DFT results

Compound	Symmetry	Case	Theory	Remark	Result
MnFe2Co	Pmmm	-0.75% strain applied along the [100] axis	MEAM (force field)	-	energy difference ΔE with respect to the unstrained lattice 0.195 meV/atom; tension-positive uniaxial stress -0.726 GPa
VTe2	-	sheet	revPBE	doubtful	WF 4.77 eV
Li2AgSn	Fm-3m	-	LDA	without LO-TO splitting	highest phonon wavenumber at q = 0 (without LO–TO splitting) 366 cm⁻¹
In4Al2P3As3	Pmm2	-	GGA-PBEsol	-	bulk modulus B_0 67 GPa